| crystal | symmetry | system | theory | remark | net magnetic moment [μB/atom] | experiment |
|---|---|---|---|---|---|---|
| tetragonal FePt<sub>5</sub> | P4/mmm | parallel (FM) spin order | AM05 | - | 0.54 | - |
| trigonal Fe<sub>2</sub>In<sub>3</sub> | P-3m1 | - | WC | - | 0.89 | - |
| rhombohedral Hf<sub>2</sub>MnCo<sub>3</sub> | R-3m | - | PBEsol+SOC | - | 0.42 | - |
| tetragonal CrSn<sub>2</sub>O<sub>6</sub> | P4<sub>2</sub>/mnm | uniaxial strain ε = -1.6% along [110] | PBEsol | - | 0.22 | - |
| Ag3Rh3Co6Al4 | Cm | - | vdW-DF2 | - | 0.54 | - |
| CoGaGe | P4/nmm | -2.4% biaxial strain in the (001) plane | rMS-RPBEl | - | 0.15 | - |
| MnCoGe | P63/mmc | -2.25% uniaxial strain along [11-20] | HISS | - | 1.50 | unstrained MnCoGe (Ni2In type, P63/mmc): saturation moment per atom = 0.9 μB |
| tetragonal CrPt<sub>9</sub>Au<sub>2</sub> | P4/mmm | lattice parameters set to CrPt<sub>9</sub>Cu<sub>2</sub> values | PBEsol | doubtful | 0.20 | - |
| orthorhombic Mn<sub>4</sub>PtPdNi<sub>2</sub> | Cmmm | P = 10 GPa | PBEsol | - | 0.95 | - |
| tetragonal CaCoNiGe<sub>2</sub> | I-4m2 | (001)-plane biaxial strain: -3% | HSE06 | - | 0.23 | - |
| SnV2Te3Se3 | P3m1 | - | r2SCAN+D3(BJ) | - | 0.27 | - |
| K2ZnCoH6 | P-3m1 | - | HSE06 | - | 0.10 | - |
| tetragonal CrInAl<sub>2</sub> | I4/mmm | - | PBEsol | - | 0.00 | - |
| monoclinic CuMoO<sub>4</sub> | C2/c | - | vdW-DF | - | 0.15 | - |
| orthorhombic CoMnO<sub>2</sub>F<sub>2</sub> | Cmmm | - | r2SCAN+rVV10 | not the ground state | 1.08 | - |
| tetragonal Fe<sub>6</sub>Co<sub>2</sub>PdNi | P4mm | - | HSE06 | - | 2.35 | - |
| Fe2S3 | P-31c | - | HSE06 | - | 0.40 | - |
| monoclinic Sr<sub>2</sub>CoGa<sub>2</sub>O<sub>6</sub> | C2/m | - | OFR2 | - | 0.27 | - |
| monoclinic VHf<sub>2</sub>SeS<sub>5</sub> | Cm | P = 2 GPa | r2SCAN-L | - | 0.11 | - |
| rhombohedral Ru<sub>3</sub>Rh<sub>2</sub>Co<sub>2</sub> | R-3m | - | PBEsol | - | 0.47 | - |
| L21 TiFe<sub>2</sub>Ga | - | +1.5% (001) biaxial strain, out-of-plane dimension fixed | PBEsol | - | 0.22 | - |
| MnCoPt2Ni2 | P2/m | - | HSE06 | - | 1.53 | - |
| VSe | P63/mmc | +2.4% biaxial strain in the (10-10) plane, other dimensions held | v2-sregTM | not the ground state | 1.48 | - |
| Hf4VSSe9 | P3m1 | - | HSE06+D3(BJ) | - | 0.08 | - |